Computed values

| Crystal | Symmetry | Case | Functional | Remark | Migration volume (positive if pressure raises the barrier) [Å³] |
|---|---|---|---|---|---|
| wurtzite BeO | P63mc | Cu migration by the vacancy mechanism, path: the lowest for long-range travel within one plane, on Be's site, paired with a vacancy of Be, charge -2 | DFT-r2SCAN | a rival form or path lies close; not checked against measurements | 0.1 |